Calculated properties

r2SCAN+rVV10 gives tetragonal NbAs(001) on a scheelite-type ZrGeO4(001) substrate (remark: this method failed a lab check: work of separation) a work of interfacial separation of 0.94 J/m2. r2SCAN+rVV10 gives orthorhombic Ag3Sn(100) on a monoclinic Ni3Sn4(100) substrate a work of interfacial separation of 1.69 J/m2 and a contact potential difference (CPD) of 0.04 eV. r2SCAN+rVV10 gives a film of Os(0001) on LaScO3(010) (remark: this method failed a lab check: a work of adhesion's change between two substrates) a work of separation (WoS) of 1.21 J/m2, an effective work of adhesion min(W_sep, 2γ_metal) of 1.21 J/m2 and a Young's contact angle of 132 degrees. r2SCAN+rVV10 predicts that rhombohedral KPrO2(0001) on a hexagonal SrTa4O11(11-20) substrate has a work of interfacial separation of 1.11 J/m2 and an interfacial dipole of -3.28 eV.